DFT results

crystal; space group; case; theory; remark; lowest value of q among the stable charge states [e]
ordered ZnSe₀.₂₅S₀.₇₅; P-43m, No. 215; W_Zn center, an ordered alloy; HSE06 hybrid DFT; a charge may not be stable; -1
YAG (Y₃Al₅O₁₂); -; Sr_Y center; DD-RSH-CAM; "a further charge may be stable; this method missed its lab check"; -1
ZrSiO4; I41/amd; interstitial Ru; HSE06 hybrid DFT; "a lower state may be missing; this method missed its lab check"; -2
ordered In₀.₅Al₀.₅P; P-4m2, No. 115; Rh_In center; HSE06 hybrid DFT; -; -2
antimonselite (Sb₂Se₃); -; Clᵢ center; DD-RSH-CAM; "a lower state may be missing; a further charge may be stable; this method missed its lab check"; -1
ordered Mg₀.₁₂₅Zn₀.₈₇₅Se; F-43m, No. 216; Sb_Mg center, an ordered alloy; HSE06 hybrid DFT; -; 0.00
Aurivillius-phase SrBi2Ta2O9; Cmc21; interstitial Ar; HSE06 hybrid DFT; "the carriers may be the host's own; a lower state may be missing; this method missed its lab check"; 0.00
LiNbO3-type LiTaO₃; -; vanadium on the Ta site; r2SCAN with HSE06 band edges; this method missed its lab check; -3
ordered Ga₀.₂₅Al₀.₇₅P; P-43m, No. 215; Ptᵢ center, an ordered alloy; r2SCAN with HSE06 band edges; a lower state may be missing; 0.00
α-Bi₂Se₃; -; Ptᵢ center; DD-RSH-CAM; "a lower state may be missing; a further charge may be stable; this method missed its lab check"; 0.00
orthorhombic Sb₂S₃; -; Cr_Sb center, on the 4c site with 5 S neighbours at a mean 2.70 Å; DD-RSH-CAM; "a charge may not be stable; this method missed its lab check"; -3
hexagonal La₂O₃; -; Au_La center; r2SCAN with HSE06 band edges; a further charge may be stable; -4
luzonite Ga₀.₇₅Al₀.₂₅As; -; Au_Ga center, an ordered alloy; r2SCAN with HSE06 band edges; -; -2
Si₂CN₄; Aea2, No. 41; Pᵢ center; r2SCAN with HSE06 band edges; "a lower state may be missing; a further charge may be stable; the carriers may be the host's own; a charge may not be stable"; -3
Al2SbAs; P-4m2; Ta on Al's site, an ordered alloy; r2SCAN+rVV10 with HSE06 band edges; -; 0.00
2H-MoSe₂; -; Co_Mo center; HSE06 hybrid DFT; this method missed its lab check; -2